First-principles data

OFR2 gives hcp aluminum (+1.6% uniaxial deformation along [0001], cell otherwise fixed) a computed band gap of 0.00 eV. Measurements on unstrained Al (phase not stated) find a band gap of 0 eV (a metal, no gap).
PET-OMat-S (machine-learned potential) predicts that Mg3MnO4 in Cmmm has a bulk modulus of 144 GPa.